First-principles data

We ran PBEsol+DMFT on WVS3Te [P3m1, #156] and found that its largest lasting magnetic moment of any d shell in the paramagnetic regime is 0.731 μB, its largest instantaneous d-shell magnetic moment is 1.952 μB and its m*/m_band is 1.664.

We ran PBEsol+DMFT on Ni2Cu3 [R-3m, #166] and found that its largest lasting magnetic moment of any d shell in the paramagnetic regime is 0.214 μB, its largest instantaneous d-shell magnetic moment is 1.000 μB and its m*/m_band is 1.845.

We ran PBEsol+DMFT on Nb7Au [P4/mmm] and found that its largest lasting magnetic moment of any d shell in the paramagnetic regime is 0.096 μB, its largest instantaneous d-shell magnetic moment is 1.750 μB and its m*/m_band is 1.110.

When CuSnSeS2 [C2/m, #12] (on the lattice of PdSnSeS2) is calculated with PBEsol+DMFT, the largest lasting magnetic moment of any d shell in the paramagnetic regime is 0.044 μB, the largest instantaneous d-shell magnetic moment is 0.455 μB and the m*/m_band is 1.017.

We ran PBEsol+DMFT on Hf2VIrO8 [Cmm2] and found that its largest lasting magnetic moment of any d shell in the paramagnetic regime is 0.166 μB and its largest instantaneous d-shell magnetic moment is 1.536 μB.

When CuTi2Sb2P [Cm, #8] is calculated with PBEsol+DMFT, the largest lasting magnetic moment of any d shell in the paramagnetic regime is 0.208 μB, the largest instantaneous d-shell magnetic moment is 1.657 μB and the m*/m_band is 1.154.

We ran PBEsol+DMFT on Co4Ni [Immm, #71] and found that its largest lasting magnetic moment of any d shell in the paramagnetic regime is 0.907 μB, its largest instantaneous d-shell magnetic moment is 1.651 μB and its m*/m_band is 2.378.

When Co8Al3C [P422] (on the lattice of W8Al3C) is calculated with PBEsol+DMFT, the largest lasting magnetic moment of any d shell in the paramagnetic regime is 1.056 μB, the largest instantaneous d-shell magnetic moment is 1.686 μB and the m*/m_band is 3.134.